Calculated properties

formula  space group  system  functional  remark  result
a Si dangling bond (backed by two N and one O) near the interface of Si2N2O on Si(001)  -  3.4 Å into the amorphous Si2N2O from interface 2, total charge +1, reaction: Si-H + H on an anion → bare Si + H2  HISS + transition-state theory with a kT/h prefactor  one path at one site in one model; the bonds that change differ from those named; the reactants have a lower arrangement; not checked against measurements  common logarithm of the forward rate coefficient in s⁻¹, with zero-point correction, at 125 °C 6.3; common logarithm of the forward rate coefficient in s⁻¹, with zero-point correction, at 400 °C 9.2
Sb in place of one Si atom 1.9 Å below the Si-terminated NbSi2(10-12) surface  -  -  r2SCAN+rVV10 on rescaled rev-vdW-DF2 geometries  the same calculation in rev-vdW-DF2 missed its lab check on pure metals  ΔE_sub (Sb from SbH3(g) − 3/2 H2(g), Si to Si(s)) -0.08 eV; energy of segregation from the corresponding site 4.1 Å deep to this site (negative if favorable) -0.07 eV
HfN  Fm-3m  neutral Hf vacancy  PBEsol on r2SCAN geometries  not checked against measurements  formation energy referenced to bulk Hf 2.24 eV
amorphous HfO2 surface with an OH density of 6.7 nm⁻²  -  HfCl4 adsorbed on a full inhibitor layer of 3-hexyne (bound by hexyne + H* → C6H11*; 2.5 per nm²), 1.19 nm² cell  HSE06-D3(BJ)//r2SCAN+rVV10  not checked against measurements; one patch of a glass that a learned potential made  energy change on adsorption of the intact molecule (negative if bound) -1.60 eV
In/Sb co-substituted anatase TiO2 with 2 In and 2 Sb on the Ti sublattice per 8 f.u.  -  lowest arrangement found, stress-free  DFT (LDA)  the same calculation in r2SCAN+rVV10 missed its lab check; these methods wrongly put other TiO2 phases below rutile  E_rel (rutile reference) 102.2 meV per formula unit
elementary step MoO(OH)Cl2* + H* → MoOCl2* + H2O* on Mo(110)  -  -  RPBE//rev-vdW-DF2  the saddle is only one stage's, and another may be higher; DFT didn't follow the whole path; further bonds break past the saddle  E_act vs. separately adsorbed reactants 1.16 eV
amorphous SiO2 surface with Si-CH3 species at an areal density of 4.1 nm⁻²  -  O atom (in OH; bonded to H, and to Si of the surface) of reacted OH (bonded to the surface, from which CH3 came loose), coverage 0.69 per nm²  r2SCAN ΔSCF on r2SCAN+rVV10 geometries  its lab check passed, but had no case like this; one small patch, and a learned potential made the glass; other products may be lower  O 1s binding energy (referenced to the vacuum level of the adsorbate-free surface, calibrated to one measured line) 537.77 eV; oxygen 1s core-electron binding energy shift (ΔCEBE) from the same level in the substrate 0.43 eV; O 1s XPS shift due to initial-state effects, measured from the substrate's own peak 0.03 eV; ΔBE_final(O 1s) vs. substrate peak 0.40 eV
wurtzite-structure Al0.75Sc0.25N containing 8.33 at.% calcium and 8.33 at.% titanium relative to total cations  -  stress-free, one quasi-random Al28Sc12Ti4Ca4N48 cell  r2SCAN+rVV10  -  longitudinal bulk acoustic wave velocity along the c axis, open circuit 8.57 km s⁻¹
oxygen interstitial in a-InGaZnO4  -  at a site where it rests at charge 0 as a peroxide ion, with O bonded to Ga at 2.05 Å, and O bonded to In at 2.15 Å, In at 2.21 Å, In at 2.65 Å  HSE06 (relaxed in HSE06)  a learned potential made the glass; not checked against measurements, and a related check on crystals missed; one site in one model  effective two-electron correlation energy (U_eff) -0.59 eV
BiMe3 adsorbed on hydroxylated α-Al2O3(0001), with 15.3 bridging OH per nm²  -  coverage 0.73 per nm², intact  r2SCAN+rVV10  -  slab deformation energy 0.01 eV; adsorbate distortion energy 0.03 eV; interaction energy of the deformed adsorbate and surface -0.55 eV; nonlocal correlation contribution to the adsorption energy (dispersion) -0.32 eV
an adlayer of CH3 on Al-terminated Al3Ta(110)  -  1.4 nm² cell  rev-vdW-DF2  -  work function Φ at 5.7 nm⁻² 4.71 eV; mean Bader charge per adsorbate at 5.7 per nm² -0.71 e; work function Φ at 7.2 nm⁻² 4.80 eV; mean Bader charge per adsorbate at 7.2 per nm² -0.69 e; work function Φ at 8.6 nm⁻² 4.65 eV; mean Bader charge per adsorbate at 8.6 per nm² -0.69 e
the aqueous cleavage of the Si-Si bond of Si(OH)3-SiH3 (a cluster model of silicon) by two HF  -  3 further explicit waters, etchant at 1 mol/L, its parts already together, associative path  ωB97M-V/SMD//B3LYP-D4  this method missed its lab check  electronic energy of the pre-reaction complex with respect to the separated reactants -40.8 kJ mol⁻¹; ΔE_elec of TS1 (Si-F formation) vs. separated reactants -11.4 kJ mol⁻¹; electronic energy of the intermediate (IM, adduct) relative to the separated-reactant asymptote -36.8 kJ mol⁻¹; electronic energy of the second transition state relative to the separated reactants (Si-Si breaks and H transfer) 26.7 kJ/mol; ΔE_elec of the product complex vs. separated reactants -165.3 kJ mol⁻¹
clean Si(001)-2×1  -  band of the rock of CH3 bonded to Si (mixed with the wag of SiH2 bonded to C and Ge; 2 modes per cell) at the reacting site after the step SiH3CH3(g) → SiH2CH3* + H* (at neighbouring atoms of two dimers in one row (bare Ge and bare Ge)), 2.4 nm² cell  DFT-PBEsol  the product may have lower forms  harmonic vibrational frequency (intensity-weighted average) 814 cm⁻¹
otherwise H-terminated 4H-SiC(000-1)  -  reaction SiHCl(g) → SiHCl* (addition to dangling bonds; the Si atom bridges the two sites) at two neighbouring top atoms (bare C and bare C), 0.98 nm² cell  RPBE//r2SCAN+rVV10  r2SCAN+rVV10 missed its lab check on barriers; a spin crossing wasn't calculated; the saddle may be that of another motion  activation barrier relative to the adsorbed state 0.05 eV; apparent activation energy (TS relative to the separated reactants) -2.24 eV; reverse reaction barrier 1.77 eV
O-precovered Ru(0001) (0.25 ML, hcp sites, 2×2)  -  surface Ru atom (bonded to H, O and 9 Ru; 1.1 Å below the adsorbate-free surface's top heavy atom) beside the adsorbed product of the step Ru(EtCp)2 → C14H17Ru* + H* (Ru(EtCp)2 dissociates at a C-H bond of an ethyl's CH3), coverage 0.99 per nm²  RPBE ΔSCF on r2SCAN+rVV10 geometries  its lab check passed, but had no case like this; the product may have lower forms  Ru 3d5/2 BE (vs. EF, one-point calibration to experiment) 279.97 eV; ruthenium 3d5/2 core-electron binding energy shift (ΔCEBE) from the same level in the substrate -0.02 eV
gas-phase ion-pair formation e⁻ + WCl5(NEtMe) → WCl5⁻ + NEtMe⁺ (rearranged) + e⁻  -  -  ωB97M-V//ωB97X-D3(BJ)  not checked against measurements; far from the other functionals  thermodynamic threshold (T = 0 K) 3.54 eV
YCoIn5  P4/mmm  r2SCAN structure  r2SCAN with spin–orbit coupling + Boltzmann transport with a constant mean free path  not checked against measurements  transverse orbital magnetoresistance Δρ/ρ at Bλ = 100 T nm (averaged over three axes) 1.5 %; transverse orbital magnetoresistance Δρ/ρ at Bλ = 1000 T nm (averaged over three axes) 40 %; longitudinal orbital MR ratio [ρ(B) − ρ(0)]/ρ(0) at Bℓ = 100 T nm, three-axis mean 0.39 %; longitudinal orbital MR ratio [ρ(B) − ρ(0)]/ρ(0) at Bℓ = 1000 T nm, three-axis mean 9.0 %
Cs  Fm-3m  -  DFT-PBEsol  -  lattice constant a 7.584 Å
decomposition of adsorbed CH3C(C)O to adsorbed CH3CO and adsorbed atomic carbon on the Ir(111) surface  -  -  harmonic transition-state theory on RPBE//rev-vdW-DF2  -  log10(kf/s⁻¹) at 200 °C 1.7; log10(kf/s⁻¹) at 300 °C 3.4; log10(kf/s⁻¹) at 400 °C 4.6; log10 of the reverse reaction rate per site in s⁻¹ at unit coverages and 300 °C 5.1
unsaturated bond on a Ga atom bonded to three N atoms, close to the interface of SiO2 on the polar faces of GaN  -  0.7 Å into the GaN from interface 1, the Ga face, (0001), of GaN against SiO2, total charge 0, reaction: Ga• + H2 → Ga-H + H  hybrid DFT (HSE06)  one path at one site in one model; the released atom ends up bonded, not free; the reactants have a lower arrangement; not checked against measurements  EFS − EIS 0.14 eV
monoclinic zirconium oxide  P21/c  As atom occupying an O lattice site, charge -1, on the O site with 3 Zr at 2.05 to 2.16 Å  DFT (r2SCAN)  -  QTAIM charge of a single Zr atom 5.0 Å away from the defect centre 2.65 e
w-AlN  -  (0001) film at 0% biaxial strain, uniform polarization reversal through the layered hexagonal structure  DFT (r2SCAN)  -  half of the polarisation reversal 2P_s along the c-axis 134.7 μC/cm²
rutile (titanium(IV) oxide)  -  Ti vacancy, charge -1, spin 1/2, about C1 symmetry, nucleus: O with 3 Ti at 1.89 to 2.03 Å, 2.46 Å from the atom with the most spin  DD-PBE0 on HSE06 geometries  this charge is never the stable one; the state is in doubt  isotropic ¹⁷O hyperfine constant A_iso -10.3 MHz; ¹⁷O axial hyperfine parameter b with A∥ = a + 2b -5.92 MHz; local spin population from Voronoi analysis 0.034 electrons
Pca2_1 HfO2:Si with 6.25% Si on the cation sublattice and 1.56% uncompensated O vacancies on the O sublattice  -  stress-free, one quasi-random Hf30Si2O63 cell  DFT (LDA)  not checked against measurements  average low-frequency dielectric constant at constant strain 22.7; orientationally averaged ε∞ 5.36; static k value along the long a-axis at fixed strain 19.0; ε22(0), electronic plus ionic, at fixed strain 25.1; εcc(0) at fixed strain, c being the polar axis 24.0
amorphous oxide of Ga and Zn in the atomic ratio 5:1  -  O atom (neighbours Ga at 1.82 Å (which has 4 O), Ga at 1.87 Å (4 O), Zn at 1.93 Å (4 O); 3.18 Å from the defect) at an O vacancy holding two H (charge 0; as two H on metals; the missing O was bonded to 3 Ga; nearest metals Ga at 1.6 Å, Ga at 2.0 Å, Ga at 2.1 Å, Ga at 3.5 Å and Ga at 3.5 Å)  DFT (r2SCAN)  not checked against measurements; a learned potential made the glass; with the core hole its sign may differ  O 1s binding energy shift without final-state effects, relative to the O average in the defect-free film 0.57 eV; initial-state O 1s core-level binding energy shift relative to the same atom in the defect-free structure 0.39 eV
amorphous 1:3:2 indium-gallium-zinc oxide  -  O atom (bonded to 2 In, 1 Ga and 1 Zn; 2.57 Å from the defect) at interstitial H (charge -1; as a hydroxyl; nearest metals Ga at 2.4 Å, Zn at 2.5 Å, Zn at 2.5 Å, Zn at 2.7 Å and Ga at 2.7 Å)  LAK on r2SCAN geometries  such values missed their lab check; a learned potential made the glass; metals trap two of the electrons, and in HSE06 such forms are almost never as stable as charge +1; includes a lasting rearrangement of the glass  ¹⁷O quadrupolar coupling constant C_Q -4.00 MHz
hydrogen-passivated Si0.5Ge0.5(100)-(2×1) surface with a single H on every dimer atom  -  reaction Si-H* + Ru(tmm)(CO)3 → Si-Ru(CO)3(tmm·H)* (Ru(tmm)(CO)3 = tricarbonyl(trimethylenemethane)ruthenium), 1.22 nm² cell, gas at 10 Pa  transition-state theory on r2SCAN+rVV10  this method missed its lab check on sticking probabilities; from a constrained structure, not a true saddle; one random arrangement of the alloy; with estimated vibrations  log10 A (s⁻¹), reaction from the adsorbed state, 250 °C 12.2; common logarithm of the forward reaction rate coefficient (per second, from the adsorbed state) at 250 °C -4.6
amorphous oxide of In and Ga in the atomic ratio 1:1  -  In atom (with a share of the trapped electrons; neighbours O at 2.14, 2.16 and 2.17 Å; nearest metal Ga at 2.67 Å; 3.5 Å from the defect) at interstitial H (charge -1; as a hydroxyl; nearest metals Ga at 2.4 Å, Ga at 2.5 Å, In at 2.7 Å, In at 2.7 Å and Ga at 2.7 Å)  HSE06 on r2SCAN geometries  such values missed their lab check, which had only other elements; a learned potential made the glass; metals trap two of the electrons, and in HSE06 such forms are almost never as stable as charge +1; includes a lasting rearrangement of the glass  QCC C_Q for In-115 -440 MHz; asymmetry parameter η of the electric field gradient tensor 0.49
the reaction NiCp2* → Ni(Cp)* + (Cp)* on Ni/Si-terminated NiSi(111) precovered with 1.9 (Cp) per nm²  -  1.54 nm² cell  harmonic transition-state theory on RPBE//rev-vdW-DF2  DFT didn't follow the whole path; may be too fast, as any rise to the separated fragments isn't counted  log10(kf/s⁻¹) at 200 °C -6.5; log10(kf/s⁻¹) at 300 °C -3.1; log10(kf/s⁻¹) at 400 °C -0.7
BuNH2 adsorbed on diamond(100)-(2×1), with one H on each dimer atom  -  coverage 0.99 per nm², intact  RPBE-D3//r2SCAN+rVV10  not checked against measurements  adsorption energy (negative if bound) -0.43 eV
uncovered, distorted (100) face of TaN in its cubic phase  -  surface Ta atom (bonded to H and 5 N; 0.5 Å below the adsorbate-free surface's top heavy atom) beside reacted AsH3 (split into AsH2 (on Ta) and H (on Ta)), coverage 0.65 per nm²  RPBE ΔSCF on r2SCAN+rVV10 geometries  its lab check passed, but had no case like this; the thin slab distorts; the surface is metastable, as it has a lower form; the slab is probably too thin, so it may be 0.4 eV off; other products may be lower  tantalum 4f7/2 core-electron binding energy shift (ΔCEBE) from the same level in the substrate -0.25 eV
the gas-phase reaction cyclo[CH2CHCHCH2CHCHCHCH] → cyclo[CCCH2CHCHCH2CHCH] + H2  -  -  rev-vdW-DF2//PBE0-D3(BJ)  not checked against measurements  298 K enthalpy of reaction 209.0 kJ mol⁻¹